We ran r2SCAN+rVV10 on TlCuHfS3 in Cmcm and found that its minimum anti-site pair energy is 2.28 eV.
When monoclinic AgZnGaS$_{3}$ (silver zinc gallium sulfide) in Cm, monoclinic is calculated with r2SCAN+rVV10, the minimum anti-site pair energy is 0.20 eV.
We ran DFT (r2SCAN) on FeB-type YNi (remark: another defect is cheaper) and found that its minimum anti-site pair energy is 4.22 eV.
We ran DFT (r2SCAN) on Mn3Ge2 in R-3m and found that its minimum anti-site pair energy is 1.68 eV.
When Nb2Fe3Al in P63/mmc is calculated with DFT (r2SCAN), the minimum anti-site pair energy is 0.42 eV.
When monoclinic nickel(II) tungstate in P2/c, monoclinic is calculated with r2SCAN+U, the minimum anti-site pair energy is 4.48 eV.
We ran DFT (r2SCAN) on CaMnGe in P4/nmm and found that its minimum anti-site pair energy is 2.70 eV.
When orthorhombic Fe$_{3}$Co$_{3}$Ge$_{2}$ (iron cobalt germanide) in Pmmm, orthorhombic is calculated with DFT (r2SCAN), the minimum anti-site pair energy is -0.20 eV.
We ran DFT (r2SCAN) on tetragonal ThNi$_{2}$Si$_{2}$ (thorium nickel silicide) in P4/nmm, tetragonal and found that its minimum anti-site pair energy is 1.71 eV.
We ran r2SCAN+rVV10 on orthorhombic yttrium sesquitelluride in Fddd, orthorhombic (remark: another defect is cheaper) and found that its minimum anti-site pair energy is 6.21 eV.
We ran DFT (r2SCAN) on orthorhombic Ni$_{2}$SiP in Pbca, orthorhombic and found that its minimum anti-site pair energy is 2.22 eV.
When rhombohedral GeSb$_{2}$Se$_{4}$ in R-3m, rhombohedral (elements: metals) is calculated with r2SCAN+rVV10, the minimum anti-site pair energy is 0.06 eV.
We ran DFT (r2SCAN) on orthorhombic LaSbS$_{3}$ in P2$_{1}$2$_{1}$2$_{1}$, orthorhombic (elements: metals) and found that its minimum anti-site pair energy is 0.55 eV.
We ran DFT (r2SCAN) on half-Heusler ScAuSn in F-43m, cubic and found that its minimum anti-site pair energy is 2.98 eV.
We ran r2SCAN+rVV10 on rhombohedral Cs$_{3}$Tb$_{2}$Br$_{9}$ (cesium terbium bromide) in R-3c, rhombohedral and found that its minimum anti-site pair energy is 1.74 eV.
We ran r2SCAN+rVV10 on tetragonal Ca-Ag-Bi compound CaAgBi$_{2}$ in P4/nmm, tetragonal and found that its minimum anti-site pair energy is 0.80 eV.
When antifluorite dimagnesium silicide is calculated with DFT (r2SCAN), the minimum anti-site pair energy is 4.34 eV.
When BaAg in P63/mmc is calculated with r2SCAN+rVV10 (remark: another defect is cheaper), the minimum anti-site pair energy is 2.39 eV.
When rhombohedral Pb$_{3}$Te$_{4}$ (lead telluride) in R-3m, rhombohedral is calculated with r2SCAN+rVV10, the minimum anti-site pair energy is -0.33 eV.
When monoclinic KNaMg$_{3}$O$_{4}$ (potassium sodium magnesium oxide) in Cm, monoclinic is calculated with DFT (r2SCAN), the minimum anti-site pair energy is -0.11 eV.
When orthorhombic BCTSe in Ama2, orthorhombic is calculated with DFT (r2SCAN), the minimum anti-site pair energy is 1.87 eV.
We ran hybrid DFT (HSE06) on Tb2SnTe in I41/amd and found that its minimum anti-site pair energy is 0.31 eV.
We ran DFT (r2SCAN) on orthorhombic Al$_{4}$SiC$_{4}$ in Pnma, orthorhombic (elements: metals) and found that its minimum anti-site pair energy is -0.28 eV.
We ran DFT (r2SCAN) on orthorhombic Tc-Al compound TcAl$_{2}$ in Immm, orthorhombic and found that its minimum anti-site pair energy is 0.59 eV.